First-principles data

formula  space group  theory  N(E_F) [per eV per atom]
NpFe4Al8  I4/mmm  r²SCAN  0.45
ZrCoIn  P-62m  r²SCAN  0.67
LiMgPtSn  F-43m  r²SCAN  0.26
CaZrNi2  P4/mmm  r²SCAN  0.63